{"compound": "LiNa2SbO4", "space_group": "#187", "method": "DFT (PBE)", "remark": "doubtful: it includes the strain energy of another functional's geometry", "formation energy per atom [eV per atom]": -1.32}
{"compound": "RbLaO2", "space_group": "R-3m", "system": "(11-20) surface, 5.6 Å film", "method": "DFT (PBE)", "surface energy γ [J/m2]": 0.82}
{"compound": "PdPt2", "space_group": "#164", "system": "neutral antisite Pd on the Pt sublattice, periodic cell with 27 atoms", "method": "DFT (PBE)", "mean radial displacement of the defect's first coordination shell (positive outward) [Å]": -0.002, "largest host-atom relaxation distance [Å]": 0.007}
{"compound": "Sn2Si3C4Ge", "space_group": "Cm", "system": "neutral Ge-on-Si antisite (next to 2 C), 30-atom cell", "method": "optB88-vdW", "DOS within ~0.4 eV of EF [states/eV per atom]": 0.090}
{"compound": "epsilon-InSe", "space_group": "#187", "system": "Pb dopant on an In site (site 2 of 2), sublattice concentration 1/16", "method": "PBE+D3(BJ)", "a-axis lattice constant [Å]": 4.064, "lattice parameter c [Å]": 16.59, "mean distance between the dopant and its 4 nearest neighbours [Å]": 2.865, "change in average atomic volume [%]": 1.157}
{"compound": "Mn2Sb", "space_group": "P4/nmm", "system": "(100) surface, 9.7 Å film", "method": "MACE-MPA-0 (machine-learned potential)", "remark": "not the ground state", "surface energy γ [J/m2]": 1.04}
{"compound": "In3PAsSb", "space_group": "#8", "method": "DFT (PBEsol)", "average volume per atom [Å³ per atom]": 29.2}
{"compound": "GaAlInYO6", "space_group": "#146", "method": "DFT (PBEsol)", "average volume per atom [Å³ per atom]": 10.7}
{"compound": "TaTiGe2Si2", "space_group": "#5", "system": "(100) slab, 6.4-Å-thick slab", "method": "PET-MAD-S 1.6 (machine-learned potential)", "surface energy γ [J/m2]": 1.83}
{"compound": "GeTe", "space_group": "Pnma", "system": "(001) surface, 4.3 Å film", "method": "DFT (PBEsol)", "ionisation energy [eV]": 4.63}
{"compound": "HfNbC2", "space_group": "R-3m", "system": "(11-20) surface, 9.7 Å film", "method": "DFT (PBE)", "average nearest-neighbor distance [Å]": 2.177, "z_max − z_min of the slab's atomic positions [Å]": 7.964, "minimum interatomic distance [Å]": 2.089}
{"compound": "B2 InRh", "observed": "a = 3.2 Å (CsCl type (B2))", "method": "DFT (PBEsol)", "a-axis lattice constant [Å]": 3.190, "density [g cm⁻³]": 11.14, "average nearest-neighbor distance [Å]": 2.763, "minimum interatomic distance [Å]": 2.763}
{"compound": "CdZn2Se3", "space_group": "P63mc", "system": "(10-10) surface, 7.1 Å film", "method": "DFT (r2SCAN)", "surface energy γ [J/m2]": 0.32}
{"compound": "matlockite-type BaFCl", "space_group": "#129", "system": "(100) slab, 8.9-Å-thick slab", "method": "HSE06@PBE", "calculated minimum vertical band gap [eV]": 6.362}
{"compound": "AuCuSn2", "space_group": "Pnnm", "system": "(001) surface, 8.6 Å film", "method": "DFT (PBEsol)", "surface energy γ [J/m2]": 0.89}
{"compound": "ordered Si0.5Ge2.5N4", "space_group": "#6", "system": "Sb dopant on a Ge site (site 3 of 5), sublattice concentration 1/10", "method": "DFT (PBEsol)", "substitution energy [eV]": 3.75}
{"compound": "CdI2-type HfS2", "system": "sheet, thickness of 3 layers", "observed": "bulk HfS2 (P-3m1): band gap = 2.0 eV (indirect)", "method": "rev-vdW-DF2", "calculated bandgap energy [eV]": 1.20}
{"compound": "GaAl2P2As", "space_group": "#156", "system": "(11-20) slab, 3.9-Å-thick slab", "method": "PBE0@PBE", "CBM depth below vacuum [eV]": 3.08}
{"compound": "ordered Sc0.8Al0.2N", "space_group": "#12", "system": "(100) slab, 4.5-Å-thick slab", "method": "DFT (r2SCAN)", "vacuum work function [eV]": 3.52}
{"compound": "SnHfO4", "space_group": "#141", "system": "Sb dopant on a Hf site, sublattice concentration 1/4", "method": "DFT (PBE)", "a-axis lattice constant [Å]": 6.845, "lattice parameter c [Å]": 6.933, "mean distance between the dopant and its 8 nearest neighbours [Å]": 2.310, "change in average atomic volume [%]": 1.409}
{"compound": "ordered Mg0.75Zn0.25O", "space_group": "#166", "system": "(11-20) slab, 7.6-Å-thick slab", "method": "DFT (PBEsol)", "ionisation energy [eV]": 4.70}
{"compound": "ordered Cd0.5Zn0.5S", "space_group": "#186", "system": "(10-10) slab, 10.4-Å-thick slab", "method": "DFT (PBE)", "surface energy γ [J/m2]": 0.40}
{"compound": "zinc-blende CdSe", "space_group": "#216", "system": "Zn dopant on a Cd site, sublattice concentration 1/16", "method": "PET-OMat-S (machine-learned potential)", "substitution energy [eV]": -0.10}
{"compound": "Nb4Li3NaO12", "space_group": "#146", "method": "DFT (PBE)", "remark": "doubtful: it includes the strain energy of another functional's geometry", "formation energy per atom [eV per atom]": -2.55}
{"compound": "ordered AlSb0.25As0.75", "space_group": "#215", "method": "GW (G0W0@PBEsol)", "calculated bandgap energy [eV]": 1.20}
{"compound": "α-cristobalite SiO2", "space_group": "#92", "system": "(100) slab, 5.0-Å-thick slab", "observed": "SiO2 (amorphous): ionisation energy = 9.4 eV", "method": "PBE0@PBE", "ionisation energy [eV]": 10.30}
{"compound": "Sn2MgO3", "space_group": "#11", "system": "(010) slab, 8.0-Å-thick slab", "method": "DFT (LDA)", "CBM depth below vacuum [eV]": 3.54}
{"compound": "CuSnO2", "space_group": "#99", "system": "Li dopant on a Cu site, sublattice concentration 1/8", "method": "rVV10", "remark": "doubtful", "DOS within ~0.4 eV of EF [states/eV per atom]": 0.441}
{"compound": "6H-ZnS", "space_group": "P63mc", "system": "(10-10) surface, 11.1 Å film", "observed": "ZnS (phase not stated): ionisation energy = 7.5 eV (photothreshold)", "method": "r2SCAN+D3(BJ)-ATM", "ionisation energy [eV]": 5.37}
{"compound": "beta-PbO", "space_group": "Pbcm", "system": "sheet, 1 layer", "method": "DFT (LDA)", "cleaving energy [J/m2]": 0.27}
{"compound": "AlInAsSb", "space_group": "#160", "system": "neutral vacancy on the Al sublattice, 28-atom supercell, referenced to the pure elements", "method": "DFT (r2SCAN)", "defect formation energy [eV]": 0.87}
{"compound": "In8O11N", "space_group": "P1", "system": "middle pair", "method": "r2SCAN+rVV10", "total magnetic moment per cell [Bohr magnetons]": 2, "max. atomic spin moment ms [Bohr magnetons]": 0.674}